formula, symmetry, method, result
Li5Cu2Si2, P-3m1, r2SCAN+rVV10, volume 13.2 Å^3/atom
LuAgPb, F4̄3m, r²SCAN, net magnetization 0.00 μB/atom
LaCo₂H₆, Cmmm, r²SCAN, calculated min. direct gap 0.59 eV
NaMgN, P4/nmm, optB86b-vdW, volume 13.8 Å^3/atom